tetragonal BaPt4In6 (I-42m) was studied in GGA-PBEsol, where its E_form equals -0.57 eV/atom.
monoclinic Sr2Au2Sb (C2/m) was studied in r²SCAN, where its a-axis lattice constant equals 9.969 angstrom, its b-axis length equals 6.728 angstrom and its length of lattice vector c equals 4.650 angstrom.